First-principles data

ZrNbMo (I4mm) was studied in HSE06 (remark: doubtful: it includes the strain energy of another functional's geometry), where its ΔEf equals -0.01 eV per atom.
MgPd5As (P4/mmm) was studied in HSE06, where its C33 equals 207.5 GPa, its C44 equals 65.83 GPa, its νH equals 0.320, its speed of sound (longitudinal, polycrystalline) equals 4.855 km s⁻¹, its transverse acoustic velocity vT in polycrystalline form equals 2.496 km s⁻¹ and its Debye temperature from elastic wave velocities equals 332.5 K.
Nb2Ge (P4/nmm) was studied in PBEsol, where its minimum optical phonon frequency ω_min at the Γ point (imaginary modes negative) equals 95.33 cm⁻¹.
CuMgZnAlTe4 (I-4) was studied in PBEsol, where its total (electronic + ionic) dielectric constant equals 10.6.
Within HSE06, tetragonal zircon bismuth vanadium tetraoxide (I41/amd) is found to have a calculated band gap Eg of 3.76 eV.
Within PBEsol, Zr2Ti2GeSi (P4mm) is found to have a density of states within about 0.2 eV of the Fermi energy of 0.863 states/eV per atom.
Hf4InGaC2 (P-6m2) was studied in PBEsol, where its volume per atom equals 16.6 Å3/atom.
Within PET-OMat-S (machine-learned potential), LuTi2InC (P4/mmm) is found to have a ΔEf of -0.51 eV per atom.
Within LAK, La4Sn3Ge (Cm) is found to have a calculated band gap Eg of 0.00 eV.
Cd2HgTe3 (Imm2) was studied in HSE06, where its calculated direct band gap equals 0.943 eV.
rhodium aluminide (P4/mmm) was studied in PBEsol, where its volume per atom equals 13.1 Å3/atom.
Within HSE06, ordered LaSn0.25Ge0.75 (Cm) (-3% biaxial strain in the (010) plane, other dimensions held) is found to have a calculated band gap Eg of 0.00 eV.
Within r2SCAN, Cs2KNaOI2 (Immm) (+2.4% biaxial strain in the (001) plane, other dimensions held) is found to have a calculated direct band gap of 1.892 eV.
Within HSE06, AlTlSb2 (I-42d) is found to have a ΔEf of -0.10 eV per atom.
TiTa5C6 (P-3m1) was studied in r2SCAN, where its volume per atom equals 11.0 Å3/atom.
Within PBEsol, HfPtAg2 (I4/mmm) (on the lattice of HfPtPd2) is found to have a ρ0λ within the basal plane of 11.41 10⁻¹⁶ Ω m² and a (ρλ)_c of 39.64 10⁻¹⁶ Ω m².
Within vdW-DF-cx, Al2TeS2 (Cc) (remark: doubtful: it includes the strain energy of another functional's geometry) is found to have a ΔEf of -0.86 eV per atom.
Within evGW@r²SCAN, In2Al3As2Sb3 (R3m) (-4.5% biaxial strain in the (0001) plane, other dimensions held) is found to have a calculated direct band gap of 1.588 eV.
Within r2SCAN, ordered Hf0.25Zr0.75C (Cm) (on the lattice of HfZr3B4) is found to have a minimum optical phonon frequency ω_min at the Γ point (imaginary modes negative) of 123.6 cm⁻¹.
Within evGW@r²SCAN, thallium(I) orthovanadate (Imm2) (remark: doubtful: the step to a band edge, which was taken from another method's bands, may not hold here) is found to have a calculated band gap Eg of 3.89 eV.
Within rSCAN, FeCo2Ga (Fm-3m) (+0.75% uniaxial strain along [111]) is found to have a net magnetic moment μ of 1.29 μB/atom. Experimentally, unstrained FeCo2Ga (Fm-3m) has a saturation moment per atom of 1.29 μB (at 4.2 or 5 K).
Sn2Ge2PAs3 (C2) was studied in HSE06, where its volume per atom equals 24.5 Å3/atom.
titanium monosilicide (Cmcm) was studied in HSE06, where its volume per atom equals 14.6 Å3/atom.
Ru5Ga (Cmmm) (on the lattice of Fe5Ga) was studied in HSE06 (remark: without LO-TO splitting), where its highest Γ-point phonon frequency equals 345 cm⁻¹.